Calculated properties

Zn3Pb3Se5Te in #156, keeping the Zn3Hg3Se5Te lattice by r2SCAN (remark: without LO-TO splitting) → highest Γ-point phonon frequency 248 cm^-1